Calculated properties

At the r2SCAN with HSE06 band edges level, an interstitial hydrogen atom in Na4Pt3TiO8 (space group C2/m, monoclinic) (at the chemical potential limit most favorable to the defect) (remark: further charges may be stable) shows a formation energy (charge +1, Fermi level at VBM) of -0.24 eV. According to r2SCAN+rVV10 with HSE06 band edges, N on S's site in Cs3Pr2PmS6 (space group C2/m) (site 8j at 0.23 0.34 0.69, in the growth that favours it most) (remark: further charges may be stable) has a formation energy (charge +3, Fermi level at VBM) of 0.19 eV, a formation energy (charge +2, Fermi level at VBM) of 0.12 eV, a formation energy (charge +1, Fermi level at VBM) of 1.15 eV, a formation energy (charge 0, Fermi level at VBM) of 2.25 eV and a formation energy (charge -1, Fermi level at VBM) of 3.22 eV. At the r2SCAN with HSE06 band edges level, a nitrogen atom occupying an oxygen lattice site in Ag2MgGeO4 (space group I-4, tetragonal) (in equilibrium with the competing phases the host would decompose into) shows a formation energy (charge +1, Fermi level at VBM) of 4.07 eV, a formation energy (charge 0, Fermi level at VBM) of 4.78 eV and a formation energy (charge -1, Fermi level at VBM) of 6.63 eV. At the r2SCAN+rVV10 with HSE06 band edges level, Sr vacancy in Sr3Si2As4 (space group C2/c) (site 4e at 0 0.06 0.25, in the growth that favours it most) (remark: further charges may be stable) shows a formation energy (charge +2, Fermi level at VBM) of 3.24 eV, a formation energy (charge +1, Fermi level at VBM) of 2.68 eV, a formation energy (charge 0, Fermi level at VBM) of 2.84 eV and a formation energy (charge -2, Fermi level at VBM) of 3.44 eV.